Calculated properties

Crystal, Symmetry, System, Method, Result
fluorite-type CoSi₂, -, at 12 GPa, SCAN, lowest optical phonon frequency at Γ (imaginary shown as negative) 368.1 1/cm
wurtzite GaP, #186, -, DFT (PBE), lowest optical phonon frequency at Γ (imaginary shown as negative) 77.74 1/cm
Zn7S5Se2, I-4m2, -, PBE+D3, lowest optical phonon frequency at Γ (imaginary shown as negative) 49.75 1/cm
OsAl2, I4/mmm, -0.8% biaxial strain in the (001) plane, DFT (PBEsol), lowest optical phonon frequency at Γ (imaginary shown as negative) 256.7 1/cm
ordered PbSe₀.₅Te₀.₅, #156, -, MACE-MPA-0 (machine-learned potential), lowest optical phonon frequency at Γ (imaginary shown as negative) 27.47 1/cm
LaScO₃, #156, -, MACE-MPA-0 (machine-learned potential), lowest optical phonon frequency at Γ (imaginary shown as negative) 116.4 1/cm
InAl₂P₃, #156, -, DFT-LDA, lowest optical phonon frequency at Γ (imaginary shown as negative) 64.18 1/cm; mean electronic dielectric constant ε_∞ 9.073
Cd2Zn2S3Se, P3m1, on the lattice of Mg2Zn2S3Se, DFT (PBE), lowest optical phonon frequency at Γ (imaginary shown as negative) 27.23 1/cm